Calculated properties

Q: What does r2SCAN give for Zn2CaO3 [No. 160]?
A: The net magnetic moment μ is 0.0 μ_B/atom.

Q: What does r²SCAN+rVV10 give for a (211)-oriented GaSe surface [No. 138]?
A: The γ_surf is 0.5 J/m2.

Q: What does r²SCAN+rVV10 give for Au2CmBr5 [No. 2]?
A: The formation energy is -1.1 eV atom⁻¹.

Q: What does r²SCAN+rVV10 give for Sn2Bi2O5 [No. 14]?
A: The density is 8.52 g/cm³, the energy relative to the most stable decomposition products is 61 meV atom⁻¹, the E_coh is 4.42 eV atom⁻¹ and the electronic density of states at the Fermi level N(EF) is 0.08 per eV per atom.

Q: What does r2SCAN give for Pt6BiO8 [No. 200]?
A: The modulus of elasticity in shear is 54 GPa and the Young modulus is 148 GPa.

Q: What does r²SCAN+rVV10 give for Ta2MgO6 [No. 60]?
A: The density is 7.99 g/cm³ and the E_coh is 7.13 eV atom⁻¹.

Q: What does r2SCAN give for Bi3Ag5Sr [No. 11]?
A: The formation energy is -0.2 eV atom⁻¹.

Task: estimate the r²SCAN+rVV10 result for YTe2 [P4/nmm] (no spin).
Answer: volume 29 Å³/atom

Q: What does r2SCAN give for FeO2 [Pbcn]?
A: The theoretical VBM–CBM gap is 0.0 eV.

Q: What does r2SCAN give for ScNb2Pd [Pmma]?
A: The density is 7.80 g/cm³, the energy relative to the most stable decomposition products is 24 meV atom⁻¹, the E_coh is 5.68 eV atom⁻¹ and the electronic density of states at the Fermi level N(EF) is 1.00 per eV per atom.

Q: What does r2SCAN give for AuMgCuO2 [No. 14]?
A: The net magnetic moment μ is 0.0 μ_B/atom.

Task: estimate the r²SCAN+U+rVV10 result for V2HfO5 [No. 14].
Answer: volume 11 Å³/atom

Q: What does r²SCAN+U give for NiLu2O4 [No. 55]?
A: The theoretical smallest valence-to-conduction band separation at the same k-point is 2.69 eV.

Task: estimate the r2SCAN result for GaBiO3 [No. 144].
Answer: density 8.61 g/cm³, energy relative to the most stable decomposition products 64 meV atom⁻¹ and E_coh 4.37 eV atom⁻¹

Task: estimate the r2SCAN result for SnCa4O5 [No. 11].
Answer: density 3.95 g/cm³, energy relative to the most stable decomposition products 65 meV atom⁻¹, E_coh 5.40 eV atom⁻¹ and electronic density of states at the Fermi level N(EF) 0.02 per eV per atom

Task: estimate the r²SCAN+rVV10 result for InCuGe2P4 [No. 113].
Answer: volume 20 Å³/atom